With r²SCAN, we obtain for orthorhombic Au3CaSb2 (space group Immm, #71) a states at Fermi level with spin-orbit coupling of 0.28 per eV per atom.
With r²SCAN, we obtain for tetragonal AgYLa2 (space group P4mm, #99) a mean Bader basin volume (La) of 34.2 Å³, a mean Bader basin volume (Y) of 23.6 Å³ and a mean Bader basin volume (Ag) of 32.6 Å³.